According to HSE06 hybrid DFT, C on O's site next to N on O's site in α-quartz SiO2 (P3221) (in its lowest form at each charge) (remark: depends on the cell's size; not checked against measurements) has a relaxation volume (charge +1, Fermi level at the valence band top) of -32.4 Å³, a relaxation volume (charge +1, Fermi level at the conduction band bottom) of -15.6 Å³, a slope of the formation energy with tensile biaxial strain in the (001) plane (charge +1, Fermi level at the valence band top) of 144 meV/%, a slope of the formation energy with tensile strain under uniaxial stress along [100] (charge +1, Fermi level at the valence band top, minimum over orientations) of -3 meV/% and a slope of the formation energy with tensile strain under uniaxial stress along [100] (charge +1, Fermi level at the valence band top, maximum over orientations) of 145 meV/%.

According to DD-PBE0 on HSE06 geometries, a complex of a S dopant on a C site and a Si-site vacancy (S_C–V_Si) in 4H-silicon carbide (4H polytype, charge -1, spin 1/2, on the hexagonal site of C and the quasi-cubic site of Si, about C1 symmetry, nucleus: Si with 4 C at 1.85 to 1.89 Å, 1.85 Å from the atom with the most spin) has a net spin on the atom (in its Voronoi cell) of 0.017 electrons.

According to r2SCAN + T-matrix and Boltzmann transport, Ni on Ge's site in diamond-cubic Ge (Fd-3m) (neutral, 1e20 defects/cm³) (remark: this method missed its lab check; rough, as its electronic state depends on the k-points) has a mean phonon-defect scattering rate (0.5 THz) of 3.6 ns⁻¹, a mean phonon-defect scattering rate (1 THz) of 550 ns⁻¹, a mean phonon-defect scattering rate (1.5 THz) of 46 ns⁻¹, a mean phonon-defect scattering rate (2 THz) of 50 ns⁻¹, a mean phonon-defect scattering rate (3 THz) of 86 ns⁻¹ and a mean phonon-defect scattering rate (4 THz) of 16 ns⁻¹.

According to r2SCAN meta-GGA, crystalline InGaZnO4 (R3m) containing 4.9×10²⁰ cm⁻³ of substitutional Ta on 4% of the In positions (Ga/Zn layer-ordered crystal, periodic neutral dopants, pristine r2SCAN cell, no SOC) (remark: not checked against measurements) has a dopant scattering potential for electrons (rms matrix element times cell volume, between states 0.50 Å⁻¹ apart and 0.80 eV from the band edge) of 25 eV Å³.

At the HSE06 on r2SCAN geometries level, a Ga atom (bonded to 4 O; 3.23 Å from the defect) at an O vacancy holding two H (charge 0; as two H on metals; the missing O was bonded to 2 Ga and 2 Zn; nearest metals Zn at 1.7 Å, Ga at 2.0 Å, Ga at 2.2 Å, Zn at 2.4 Å and Zn at 3.5 Å) in a-Ga-Zn-O (cation ratio Ga:Zn = 2:1) (remark: such values missed their lab check; a learned potential made the glass) shows a quadrupole coupling C_Q of ⁷¹Ga of 11.7 MHz.

According to r2SCAN ΔSCF on r2SCAN+rVV10 geometries, an F atom (bonded to Si) of intact adsorbed SiF4 on amorphous HfO2 with 6.7 F atoms/nm² (surface coverage 0.84 nm⁻²) (remark: not checked against measurements; one small patch, and a learned potential made the glass; the surface is metastable, as it has a lower form; a bond of the surface opens) has a core-level F 1s binding-energy shift (relative to F bonded to Si in gaseous SiF4) of -2.49 eV, an initial-state part of the F 1s shift (relative to F bonded to Si in gaseous SiF4) of -1.08 eV and a final-state (screening) part of the F 1s shift (relative to F bonded to Si in gaseous SiF4) of -1.41 eV.

At the dielectric-dependent range-separated hybrid r2SCAN level, monolayer puckered GeSe (free-standing) containing Si_Ge (remark: one charge is never the lowest in HSE06 (negative U); an unsure charge correction; such values missed their lab check) shows a transition level above valence band (-1/-2) of 1.95 eV, a transition level below conduction band (-1/-2) of 0.70 eV and a transition level relative to the vacuum level (-1/-2) of -3.56 eV.

At the r2SCAN + one-dimensional multiphonon theory with HSE06 coupling level, a N dopant on an O site (N_O) in monoclinic zirconia (P21/c) (on O bonded to 3 Zr at 2.09 Å on average, magnetization 1 μB per cell at charge +2 and 0 μB per cell at charge +1, not the lowest-energy form at charge +1) (remark: it has rearranged away from the named sites; one charge is never the lowest (negative U); other routes probably dominate; depends on where the coupling is taken; such values missed their lab check badly, and real capture can be far faster) shows a direct multiphonon capture cross-section at 300 K (electron capture at charge +2) of 1.4e-19 cm².

According to optB88-vdW//rev-vdW-DF2, the reaction Al(CH3CH(CH2)CH3)3Cl* → Al(CH3CH(CH2)CH3)2Cl* + CH3CH(CH2)CH3* on Al-terminated D023-ZrAl3(110) (remark: the same calculation in rev-vdW-DF2 missed its lab check; the barrier may be too low, as DFT didn't follow the whole path) has an activation barrier from the adsorbed reactant of 0.46 eV.

At the r2SCAN meta-GGA level, an O atom (bonded to 2 Ga and 1 Zn; 2.76 Å from the defect) at an O vacancy with one H 2.4 Å away (charge -1; as H on metal; the missing O was bonded to 3 Ga; the metals nearest to the vacant site are Ga at 1.4 Å, Zn at 2.0 Å, Ga at 2.3 Å, Zn at 3.0 Å and Ga at 3.2 Å) in amorphous oxide with a metal composition of In:Ga:Zn = 1:2:1 (remark: not checked against measurements; a learned potential made the glass; metals trap two of the electrons, and in HSE06 such forms are almost never as stable as charge +1; without the cell's charged background, about 0.2 eV higher per unit of positive charge; with the core hole its sign may differ) shows an initial-state O 1s binding-energy shift (relative to its element's mean in the defect-free film) of -0.21 eV and an initial-state O 1s binding-energy shift (relative to the same atom without the defect) of 0.35 eV.

According to r2SCAN meta-GGA, interstitial Ag diffusion in molybdenum phosphide (P-6m2) has a Bader charge of Ag (in the lowest state) of -0.53 e, a magnetic moment of Ag (in the lowest state) of 0 μB, a relaxation volume (in the lowest state) of 22.4 Å³, a shortest Ag-P distance (in the lowest state) of 2.18 Å and a shortest Ag-Mo distance (in the lowest state) of 2.60 Å.

According to r2SCAN meta-GGA, an O atom (bonded to 3 In; 2.47 Å from the defect) at an O vacancy holding one H (charge -1; as H on metal; the missing O was bonded to 4 In; nearest metals In at 1.7 Å, In at 2.4 Å, In at 2.5 Å, In at 2.5 Å and Zn at 2.8 Å) in a-In-Zn-O (cation ratio In:Zn = 2:1) (remark: such values missed their lab check; a learned potential made the glass; it may ionize in a larger cell; metals trap two of the electrons, and in HSE06 such forms are almost never as stable as charge +1; includes a lasting rearrangement of the glass) has a quadrupole coupling C_Q of ¹⁷O of 4.60 MHz and a field-gradient asymmetry η of 0.79.

At the r2SCAN with a full core hole level, an O atom (neighbours Ga at 1.79 Å (which has 4 O), In at 2.08 Å (5 O), In at 2.11 Å (6 O)) in amorphous In-Ga-Zn oxide (In:Ga:Zn = 2:3:1) (defect-free, quenched sample 8, 1 eV broadening, energy scale calibrated to ZnO's measured peak) (remark: not checked against measurements; a learned potential made the glass) shows a peak cross-section of the O K-edge absorption (1st of 3 peaks) of 1.18 Mb, a peak cross-section of the O K-edge absorption (2nd of 3 peaks) of 0.84 Mb and a peak cross-section of the O K-edge absorption (3rd of 3 peaks) of 0.59 Mb.

According to r2SCAN ΔSCF on r2SCAN+rVV10 geometries, a Cl atom (bonded to In of the surface) of reacted SiCl4 (split into Cl3Si (on P) and Cl (on In)) on bare, unpassivated (110) InP (surface coverage 0.68 nm⁻²) (remark: not checked against measurements; other products may be lower) has a core-level Cl 2p3/2 binding-energy shift (relative to Cl bonded to Si in gaseous SiCl4) of -4.16 eV, an initial-state part of the Cl 2p3/2 shift (relative to Cl bonded to Si in gaseous SiCl4) of -2.02 eV and a final-state (screening) part of the Cl 2p3/2 shift (relative to Cl bonded to Si in gaseous SiCl4) of -2.14 eV.

At the HSE06 hybrid DFT level, a complex of substitutional Ge and substitutional N (Ge_Si–N_Si) in silicon (overall spin moment 1 μB when the defect charge is 0, 0 μB when it is -1) shows a mass-weighted displacement ΔQ between the charge states (0/-1) of 2.97 amu^½ Å and a largest displacement of an atom between the charge states (0/-1) of 0.30 Å.

According to HISS, a Co dopant on a Ti site (Co_Ti) in anatase titanium dioxide (total magnetic moment 3 μB for q = 0 and 4 μB for q = -1, metastable configuration at q = 0) (remark: the same atoms are lower as another defect; the host also self-traps holes; such values missed their lab check) has a vertical photoionization energy (hole release from charge 0) of 2.22 eV.

At the transition-state theory with Eckart tunneling on PW6B95-D3(BJ)//ωB97X-D3(BJ) level, the gas-phase conversion of Hf(CH3O)4 to Hf(NH2NH)(CH3O)3 via protonolysis by N2H4 with release of CH3OH (remark: the same calculation in ωB97M-V missed its lab check on rates) shows a log10 of the rate constant in cm³ molecule⁻¹ s⁻¹ (100 °C, high-pressure limit) of -16.6, a log10 of the rate constant in cm³ molecule⁻¹ s⁻¹ (200 °C, high-pressure limit) of -16.1, a log10 of the rate constant in cm³ molecule⁻¹ s⁻¹ (300 °C, high-pressure limit) of -15.6 and a log10 of the rate constant in cm³ molecule⁻¹ s⁻¹ (400 °C, high-pressure limit) of -15.3.

According to HSE06 hybrid DFT, a complex of a C dopant on an Al site and a Zn dopant on an Al site (C_Al–Zn_Al) in alpha-alumina (R-3c) (charge -1, spin 1/2, about C1 symmetry, nucleus: Al with 6 O at 1.75 to 2.12 Å, 3.09 Å from the atom with the most spin) (remark: the isotropic part lacks core polarization) has a principal ²⁷Al hyperfine value (smallest in size) of 15.0 MHz, a principal ²⁷Al hyperfine value (middle in size) of 15.3 MHz and a principal ²⁷Al hyperfine value (largest in size) of 19.7 MHz.

According to r2SCAN meta-GGA, Zn on an interfacial Si site (coincidence interface, Si-terminated CoSi2(111) / Ta-terminated WC-type TaN(0001)) (one impurity atom per 0.86 nm², near-coincidence match of 7:12 surface cells, in-plane rotation 10.9°, misfit accommodated by straining TaN -2.2% and -2.2%) (remark: not checked against measurements; an idealized interface, with no sites tried inside the TaN) has a segregation energy from a substitutional site in bulk CoSi2 (negative if bound) (most stable site) of -0.58 eV.

According to r2SCAN+rVV10, a 5-atom antimony nucleus on the clean MgO(100) surface (lowest-energy structure found, unreacted with the surface) (remark: this method missed its lab check) has a binding energy per atom against isolated adatoms (positive if bound) of 1.62 eV, an energy to detach one atom as an isolated adatom of 1.02 eV, a binding energy per atom against free atoms (positive if bound) of 2.30 eV and an energy to split into adsorbed clusters of 3 and 2 atoms of 1.53 eV.

According to r2SCAN meta-GGA, an In atom (neighbours O at 2.09, 2.09, 2.11, 2.15 and 2.29 Å; nearest metal Zn at 3.10 Å; 4.93 Å from the defect) at an O vacancy holding one H (charge 0; as H on metal; the missing O was bonded to 3 In; nearest metals In at 2.0 Å, In at 2.2 Å, In at 2.3 Å, Zn at 3.1 Å and In at 3.1 Å) in amorphous InGaZnO4 (remark: not checked against measurements; a learned potential made the glass; the structure isn't a minimum in HSE06; it may ionize in a larger cell; this method's Ga and In couplings were 30 to 70% too small in two measured radicals; the isotropic part lacks core polarization; this form is never the stable one in HSE06) has an isotropic ¹¹⁵In hyperfine coupling of 100 MHz, a principal ¹¹⁵In hyperfine value (smallest in size) of 99.0 MHz, a principal ¹¹⁵In hyperfine value (middle in size) of 99.0 MHz and a principal ¹¹⁵In hyperfine value (largest in size) of 102 MHz.

According to PBE0-D3(BJ) on r2SCAN+rVV10 geometries, the reaction Si-O + HBr → Si-Br + H-O of one molecule with one Si-O bond in a-La2Si2O7 (for one representative 1.66 Å Si–O bond, attacked Si coordinated by 4 O, leaving O by 2 Si, Si–O–Si angle 118°) (remark: not checked against measurements; a learned potential made the glass; other bonds change too; the search is unsure in glasses with a metal) has an energy of the molecule beside the bond before it reacts (relative to the free gas and the empty glass) of 1.69 eV.

At the r2SCAN meta-GGA level, diffusion of the interstitial F along the Σ3 (112)[1-10] symmetric tilt grain boundary in CsCl-type NiAl (remark: not checked against measurements) shows a migration barrier (along [1-10]) of 0.80 eV, a migration barrier (along [11-1]) of 0.97 eV, a migration barrier in the easiest direction minus the bulk's of 0.46 eV and a migration barrier in the easiest direction minus the bulk's, plus the segregation energy of -0.40 eV.

At the HSE06 hybrid DFT level, an O vacancy with added H near the interface of HfO2 on Si(001) (6.5 Å into the amorphous HfO2 from interface 1, the upper (001) face of Si against HfO2) (remark: one site in one model; a metastable level; the passivant doesn't stay bonded at the defect; an unsure charge correction; its depth differs with its charge; this method missed its lab check) shows a transition level above valence band of Si (+3/+2) of 0.78 eV.

According to DFT (PBEsol), Al substituting for Mo at the coincidence interface of tetragonal MoSi2(110) with N-terminated WC-type TaN(0001) (one solute atom per 0.71 nm², matched at 4:9 surface cells, rotated by 0.1°, TaN strained by 2.8% and 2.5%) (remark: not checked against measurements; an idealized interface, with no sites tried inside the TaN; a lower, rearranged form isn't counted) has a segregation energy from a substitutional site in bulk MoSi2 (negative if bound) (most stable site) of -3.79 eV.

According to harmonic transition-state theory on r2SCAN+rVV10//rev-vdW-DF2, the reaction HMe-amd* → Me-amd* + H* on Co(0001) (HMe-amd: N,N'-dimethylacetamidine, Me-amd: N,N'-dimethylacetamidinate) (remark: the same calculation in rev-vdW-DF2 missed its lab check on barriers) has a log10 of the forward rate constant in s⁻¹ (200 °C) of 8.6, a log10 of the forward rate constant in s⁻¹ (300 °C) of 9.6, a log10 of the forward rate constant in s⁻¹ (400 °C) of 10.3, a log10 of the backward rate constant in s⁻¹ (300 °C, per site at unit coverages) of 3.2 and a log10 of the reaction probability per collision from the gas (300 °C) of 0.0.

At the r2SCAN meta-GGA level, a complex of a Mg dopant on an In site and an In-site vacancy (Mg_In–V_In) in bixbyite indium oxide (ground-state structure at each charge state q) (remark: the pair may not be bound; the supercell may bias an open shell's anisotropy; not checked against measurements) shows a lowest principal value of the elastic dipole (positive if it expands the crystal) (charge -3, Fermi level at the valence band top) of 1.3 eV, a middle principal value of the elastic dipole (positive if it expands the crystal) (charge -3, Fermi level at the valence band top) of 2.5 eV and a highest principal value of the elastic dipole (positive if it expands the crystal) (charge -3, Fermi level at the valence band top) of 7.5 eV.

According to DFT (PBEsol), a lone Mg adatom at a square-microfaceted A step on Pd(111) (remark: the same calculation in r2SCAN+rVV10 missed its lab check on metal adatoms) has an adsorption energy at the step's foot, from the free atom (negative if bound) of -3.772 eV.

According to r2SCAN ΔSCF, a hydroxyl's O at interstitial H (charge -1; with two electrons trapped on metals) in amorphous oxide with a metal composition of In:Ga:Zn = 3:1:1 (remark: a learned potential made the glass; without the cell's charged background, about 0.2 eV higher per unit of positive charge; most sites may ionize in a larger cell; some sites aren't minima in HSE06; most sites include a lasting rearrangement of the glass; most sites are probably less stable than at charge +1) has a core-level O 1s binding-energy shift (relative to its element's mean in the defect-free film, mean over 33 sites) of 1.11 eV, a core-level O 1s binding-energy shift (relative to its element's mean in the defect-free film, lowest of 33 sites) of 0.21 eV, a core-level O 1s binding-energy shift (relative to its element's mean in the defect-free film, highest of 33 sites) of 2.25 eV, a core-level O 1s binding-energy shift (relative to its element's mean in the defect-free film, mean over the 9 sites where it's bonded to 2 In) of 0.88 eV, a core-level O 1s binding-energy shift (relative to its element's mean in the defect-free film, mean over the 10 sites where it's bonded to 2 In and 1 Zn) of 0.93 eV and a core-level O 1s binding-energy shift (relative to its element's mean in the defect-free film, mean over the 4 sites where it's bonded to 1 In and 2 Zn) of 1.32 eV.

According to HSE06 hybrid DFT, N_O defect near the interface between amorphous Al2O3 and the amorphous InGaZn4O7 beneath it (distance to interface 1 = 0.3 Å, in a-Al2O3, nearest neighbors 1 × Al, 1 × Ga, 2 × Zn) (remark: one site in one model; includes a wider rearrangement of the stack; not converged with the cell's size; this method missed its lab check) has an effective correlation energy U (charge +3) of -0.86 eV, an effective correlation energy U (charge +2) of 0.58 eV, an effective correlation energy U (charge +1) of 0.03 eV and an effective correlation energy U (charge 0) of -0.05 eV.

At the r2SCAN meta-GGA level, the P-4m2 phase of Si3Ge with bismuth substituted for 0.521% of its silicon atoms (1.9×10²⁰ dopants per cm³) (ordered (non-random) alloy, ordered array of neutral dopants, site adjacent to 2 Si and 2 Ge atoms, undoped-host r2SCAN cell, site point group C2v, SOC off) (remark: the same calculation in HSE06 missed its lab check; another form is close in energy, and other methods may prefer it) shows a calculated change in the band gap (undoped host with as many electrons in jellium) of 0.001 eV.

According to all-electron r2SCAN ΔSCF on r2SCAN+rVV10 geometries, a Br atom (bonded to Hf; one of 4 alike) of gaseous hafnium tetrabromide (HfBr4) (isolated-molecule calculation) (remark: its lab check passed, but lacked some of these elements) has a core-level Br 3d5/2 binding-energy shift (relative to Br bonded to H in gaseous HBr) of -1.13 eV.